* H-terminated Si(110) (apart from the reaction site), band of the Ge-H stretch of GeH bonded to Ge and two Si (one mode per cell) at the reacting site after the step Si2H6(g) → Si2H5* + H* (at two bonded surface atoms (bare Ge and bare Ge)), cell area 1.3 nm²: rev-vdW-DF2 (remark: the product may have lower forms) harm. freq. 1967 cm^-1
* α-cristobalite SiO2(101) surface with 4.9 single silanol groups per nm², band of the torsion of OH bonded to Si (one mode per cell) at the reacting site after the step O-H* + HfCl4 → O-HfCl3* + HCl, cell area 1.6 nm²: rev-vdW-DF2 (remark: such values missed their lab check in r2SCAN+rVV10; the product may have lower forms) harm. freq. 501 cm^-1